Calculated properties

r2SCAN+U predicts that MgCoFe4O8 (R3m) has a rms displacement at 298 K (O, c) of 0.071 Å and a rms displacement at 298 K (O, perpendicular to c) of 0.071 Å.
r2SCAN meta-GGA gives ordered Ge0.5Si0.5 (Pmma) (at 600 K) a frequency below which heat is carried in 100 nm grains (50%) of 102 cm-1 and a frequency below which heat is carried in 100 nm grains (90%) of 224 cm-1.